DFT results

Q: What does r2SCAN+rVV10 on r2SCAN geometries give for cleavage on the (01-12) plane of TaN (P-6m2) (WC-type structure, cut between atomic planes 0.42 Å apart, with N outermost on one side and Ta on the other, reconstructed in a cell of 2.94 × 11.69 Å) (remark: not checked against measurements; r2SCAN probably overstates the clean faces' magnetism)?
A: The relaxed cleavage energy (sum over both faces, most stable structure found in r2SCAN) is 7.20 J/m2.

Task: estimate the RPBE on rescaled r2SCAN geometries result for cleavage on the (110) plane of TiAl (P4/mmm) (L10 structure, cut between atomic planes 1.41 Å apart, with Al outermost on one side and Ti on the other) (remark: not checked against measurements; may be of another magnetic state).
Answer: ideal work of separation to form two surfaces relaxed with (1×1) periodicity 3.73 J/m2, rigid W_sep (both faces together, unrelaxed) 3.82 J/m2 and critical stress σ_c for rigid cleavage, estimated at the r²SCAN peak-stress opening 20.6 GPa

Q: What does r2SCAN+rVV10 on r2SCAN geometries give for (100) cleavage with Ca replacing Cu atoms at the fracture plane in copper (Cu) (Fm-3m) (3.92 Ca atoms/nm² (1 per 4 primitive surface cells), charge-neutral supercell, cleaved between atomic layers 1.79 Å apart) (remark: not checked against measurements)?
A: The relaxed work of separation W_sep (both surfaces combined) is 2.31 J/m2.

Task: estimate the r2SCAN+rVV10 on r2SCAN geometries result for cleavage on the (110) plane of Pt2Si (I4/mmm) (cut between atomic planes 1.39 Å apart, with Pt outermost on one side and Si on the other) (remark: not checked against measurements).
Answer: ideal work of separation to form two surfaces relaxed with (1×1) periodicity 4.76 J/m2, rigid W_sep (both faces together, unrelaxed) 4.98 J/m2 and critical stress σ_c for rigid cleavage, estimated at the r²SCAN peak-stress opening 33.0 GPa

Task: estimate the RPBE on rescaled r2SCAN geometries result for cleavage along the (100) plane of platinum silicide (PtSi) (Pnma) (MnP-type, b < a < c, cleaved between atomic layers 0.81 Å apart, both faces Si-terminated) (remark: not checked against measurements; in r2SCAN the structure is unstable, or nearly so, even before it's strained).
Answer: ideal work of separation to form two surfaces relaxed with (1×1) periodicity 2.51 J/m2 and rigid W_sep (both faces together, unrelaxed) 2.89 J/m2

Task: estimate the HSE06 on r2SCAN geometries result for cleavage along the (110) plane of aluminum nitride (AlN) (F-43m) (interlayer spacing 1.54 Å at the cut, mixed Al/N termination on both faces) (remark: not checked against measurements).
Answer: ideal work of separation to form two surfaces relaxed with (1×1) periodicity 4.89 J/m2

Task: estimate the PBEsol on rescaled r2SCAN geometries result for cleavage along the (10-10) plane of zirconium (Zr) (P63/mmc) (fracture between adjacent planes of atoms initially 1.87 Å apart) (remark: not checked against measurements; may be of another magnetic state).
Answer: ideal work of separation to form two surfaces relaxed with (1×1) periodicity 3.66 J/m2, rigid W_sep (both faces together, unrelaxed) 3.71 J/m2 and critical stress σ_c for rigid cleavage, estimated at the r²SCAN peak-stress opening 17.7 GPa

Q: What does HSE06 on r2SCAN geometries give for cleavage along the (10-10) plane of gallium phosphide (GaP) (P63mc) (B4 structure, cut through a 2.22 Å interplanar gap, each side ending in Ga and P atoms) (remark: not checked against measurements)?
A: The ideal work of separation to form two surfaces relaxed with (1×1) periodicity is 1.481 J/m2.

Task: estimate the PBEsol on rescaled r2SCAN geometries result for (111) cleavage with Zr replacing Rh atoms at the fracture plane in rhodium (Rh) (Fm-3m) (4.0 Zr atoms/nm² (1 per 4 primitive surface cells), charge-neutral supercell, cleaved between atomic layers 2.19 Å apart) (remark: not checked against measurements; may be of another magnetic state).
Answer: relaxed work of separation W_sep (both surfaces combined) 4.76 J/m2

Task: estimate the RPBE on rescaled r2SCAN geometries result for (0001) cleavage with Pt replacing Ru atoms at the fracture plane in ruthenium (Ru) (P63/mmc) (3.95 Pt atoms/nm² (1 per 4 primitive surface cells), charge-neutral supercell, cleaved between atomic layers 2.13 Å apart) (remark: not checked against measurements).
Answer: relaxed work of separation W_sep (both surfaces combined) 4.38 J/m2

Task: estimate the RPBE on rescaled r2SCAN geometries result for cleavage through a sheet of interstitial H in the (111) plane of Ir (Fm-3m) (5.21 H per nm² or 1 per 3 primitive cells of the plane, neutral cell, cut between atomic planes 2.22 Å apart) (remark: not checked against measurements).
Answer: relaxed work of separation W_sep (both surfaces combined) 2.95 J/m2

Task: estimate the PBEsol on rescaled r2SCAN geometries result for cleavage along the (10-10) plane of silicon carbide (SiC) (P63mc) (B4 structure, cut through a 1.77 Å interplanar gap, each side ending in Si and C atoms) (remark: not checked against measurements).
Answer: ideal work of separation to form two surfaces relaxed with (1×1) periodicity 5.14 J/m2, rigid W_sep (both faces together, unrelaxed) 6.47 J/m2 and critical stress σ_c for rigid cleavage, estimated at the r²SCAN peak-stress opening 53.0 GPa

Task: estimate the PBEsol on rescaled r2SCAN geometries result for (100) cleavage with Hf replacing Mo atoms at the fracture plane in molybdenum (Mo) (Im-3m) (2.52 Hf atoms/nm² (1 per 4 primitive surface cells), charge-neutral supercell, cleaved between atomic layers 1.58 Å apart) (remark: not checked against measurements; may be of another magnetic state).
Answer: relaxed work of separation W_sep (both surfaces combined) 6.77 J/m2

Task: estimate the PBEsol on rescaled r2SCAN geometries result for cleavage along the (101) plane of tantalum trialuminide (TaAl3) (I4/mmm) (D022 structure, cut plane spacing 0.87 Å, both fracture faces Al-terminated) (remark: not checked against measurements; may be of another magnetic state).
Answer: ideal work of separation to form two surfaces relaxed with (1×1) periodicity 4.62 J/m2, rigid W_sep (both faces together, unrelaxed) 4.70 J/m2 and critical stress σ_c for rigid cleavage, estimated at the r²SCAN peak-stress opening 26.7 GPa

Q: What does r²SCAN give for cleavage along the (01-12) plane of Al3Ni2 (P-3m1) (D5₁₃, cleaved between planes 1.83 Å apart, Ni and Al outermost on both faces) (remark: not checked against measurements; the indices depend on the axes' setting, which may be turned 180° about c from the usual one)?
A: The ideal work of separation to form two surfaces relaxed with (1×1) periodicity is 4.09 J/m2, the rigid W_sep (both faces together, unrelaxed) is 4.22 J/m2, the ideal cleavage strength (rigid separation) is 28.3 GPa, the crack opening at the maximum of the traction–separation curve is 0.6 Å and the ideal work of separation per severed bond (no relaxation) is 0.56 eV.

Q: What does PBEsol on rescaled r2SCAN geometries give for cleavage along the (001) plane of bismuth oxyselenide (Bi2O2Se) (I4/mmm) (anti-ThCr2Si2-type structure, a cut that shares one atomic plane's atoms between the two sides, with O outermost on both sides) (remark: not checked against measurements; the clean faces are a reconstruction, which may need heat to form; may depend on the slab's thickness)?
A: The ideal work of separation to form two surfaces relaxed with (1×1) periodicity is 2.45 J/m2.

Task: estimate the r²SCAN result for cleavage on the (001) plane of IrSi (Pnma) (MnP-type structure, axes b < a < c, cut between atomic planes 0.79 Å apart, with Si outermost on both sides) (remark: not checked against measurements; r2SCAN probably overstates the clean faces' magnetism).
Answer: ideal work of separation to form two surfaces relaxed with (1×1) periodicity 4.79 J/m2, rigid W_sep (both faces together, unrelaxed) 5.22 J/m2, ideal cleavage strength (rigid separation) 36.2 GPa, crack opening at the maximum of the traction–separation curve 0.52 Å and ideal work of separation per severed bond (no relaxation) 0.98 eV

Q: What does HSE06 on r2SCAN geometries give for cleavage on the (10-10) plane of ZnS (P63mc) (wurtzite structure, cut between atomic planes 2.20 Å apart, with Zn and S outermost on both sides) (remark: not checked against measurements)?
A: The ideal work of separation to form two surfaces relaxed with (1×1) periodicity is 0.867 J/m2.

Task: estimate the PBEsol on rescaled r2SCAN geometries result for cleavage on the (100) plane of RuTi (Pm-3m) (with a stepped cut in a cell of 3.07 × 6.13 Å) (remark: not checked against measurements; may be of another magnetic state).
Answer: relaxed cleavage energy (sum over both faces, most stable structure found in r2SCAN) 6.31 J/m2

Task: estimate the RPBE on rescaled r2SCAN geometries result for cleavage along the (11-20) plane of AlTi2C (P63/mmc) (MAX-phase structure, cut between atomic planes 1.53 Å apart, with Ti, Al and C outermost on both sides) (remark: not checked against measurements; may depend on the slab's thickness).
Answer: ideal work of separation to form two surfaces relaxed with (1×1) periodicity 4.43 J/m2

Task: estimate the r²SCAN result for cleavage along the (110) plane of tin dioxide (SnO2) (P42/mnm) (rutile-type, interlayer spacing 0.75 Å at the cleavage plane, O as the top layer of each surface) (remark: not checked against measurements).
Answer: ideal work of separation to form two surfaces relaxed with (1×1) periodicity 2.69 J/m2, rigid W_sep (both faces together, unrelaxed) 3.46 J/m2, ideal cleavage strength (rigid separation) 27.4 GPa, crack opening at the maximum of the traction–separation curve 0.45 Å and ideal work of separation per severed bond (no relaxation) 2.33 eV